DFT results

- GaKSb₄ (No. 62): r2SCAN+rVV10 magnetization M 0.00 μ_B/atom
- CrO₂ (No. 87): r2SCAN meta-GGA magnetization M 0.67 μ_B/atom; vs measured: CrO2 (rutile, P42/mnm): saturation moment per atom = 0.67 μB (magnetization)
- SnCdCs₂Se₄ (No. 15): r2SCAN+rVV10 magnetization M 0.00 μ_B/atom
- AcLaO₂Te (No. 156): r2SCAN+rVV10 magnetization M 0.00 μ_B/atom
- Tb4YN3 (R-3m): r2SCAN meta-GGA (remark: 4f moments left out) magnetization M 0.00 μ_B/atom
- InAgGeTe₄ (No. 82): r2SCAN meta-GGA magnetization M 0.00 μ_B/atom
- La4LuBiV6O24 (F222): r2SCAN meta-GGA magnetization M 0.00 μ_B/atom
- Po3Se4 (P-1): r2SCAN+rVV10 magnetization M 0.00 μ_B/atom
- TiYO₃ (No. 2): r2SCAN+U magnetization M 0.00 μ_B/atom; vs measured: TiYO3 (phase not stated): saturation moment per atom = 0.168 μB (4.2 K, b and c are easy axes, magnetization)
- Pb₃As₄O₉ (No. 160): HSE06 hybrid DFT magnetization M 0.00 μ_B/atom
- Li2PdH3 (Cmmm): r2SCAN meta-GGA magnetization M 0.00 μ_B/atom
- La₂BaO₄ (No. 62): PBE0 magnetization M 0.00 μ_B/atom
- SF₇B (No. 196): r2SCAN+rVV10 magnetization M 0.00 μ_B/atom
- La₂K₃AsS₂ (No. 166): r2SCAN+rVV10 magnetization M 0.00 μ_B/atom
- WTa₂TiSr₂O₁₂ (No. 143): HSE06 hybrid DFT magnetization M 0.00 μ_B/atom
- In₂Lu₄O₉ (No. 165): HSE06 hybrid DFT magnetization M 0.00 μ_B/atom
- T2-Al₂MgC₂ (No. 164): r2SCAN meta-GGA magnetization M 0.00 μ_B/atom
- CuAlSiO4 (R-3): r2SCAN+U magnetization M 0.00 μ_B/atom
- Bi₆PbS₄ (No. 166): r2SCAN meta-GGA magnetization M 0.00 μ_B/atom
- ScGeSe₃ (No. 162): r2SCAN+rVV10 magnetization M 0.00 μ_B/atom
- Zn₂MgCaO₄ (No. 31): r2SCAN meta-GGA magnetization M 0.00 μ_B/atom
- L12 Co₃Ta (No. 221): r2SCAN meta-GGA magnetization M 0.46 μ_B/atom
- Au₃Pt₉Zr₉Y₃Sb₁₄As₂ (No. 146): r2SCAN meta-GGA magnetization M 0.00 μ_B/atom
- InN (No. 205): r2SCAN meta-GGA magnetization M 0.00 μ_B/atom
- Pr2O2S (I4/mmm): r2SCAN+rVV10 (remark: 4f moments left out) magnetization M 0.00 μ_B/atom
- Ga₃NaN₃H (No. 156): HSE06 hybrid DFT magnetization M 0.00 μ_B/atom
- TaBiS₂ (No. 194): r2SCAN+rVV10 magnetization M 0.00 μ_B/atom
- Ta₂LuN₂ (No. 164): r2SCAN meta-GGA magnetization M 0.00 μ_B/atom
- PtOsP₄ (No. 4): r2SCAN meta-GGA magnetization M 0.00 μ_B/atom
- MnNiAl4 (P1): r2SCAN meta-GGA magnetization M 0.00 μ_B/atom
- Be₂Zn₃S₅ (No. 119): HSE06 hybrid DFT magnetization M 0.00 μ_B/atom
- GaZnCuAgSe₄ (No. 82): r2SCAN+rVV10 magnetization M 0.00 μ_B/atom